[HSE] wurtzite AlN (P63mc), Ga on Al's site next to Ti on Al's site, charge 0, spin 1/2, about C1 symmetry, nucleus: Al with 4 N at 1.86 to 1.90 Å, 3.17 Å from the atom with the most spin (remark: the isotropic part lacks core polarization): isotropic ²⁷Al hyperfine coupling a = 14.9 MHz, axial ²⁷Al hyperfine coupling b (A∥ = a + 2b) = 1.18 MHz
[DD-PBE0 on HSE06 geometries] α-aluminium oxide, vanadium dopant on an Al site, charge -1, spin 3/2, about C3 symmetry, nucleus: Al with 6 O at 1.88 to 1.96 Å, 2.63 Å from the atom with the most spin (remark: the isotropic part lacks core polarization): isotropic ²⁷Al hyperfine coupling a = -2.02 MHz, axial ²⁷Al hyperfine coupling b (A∥ = a + 2b) = 0.98 MHz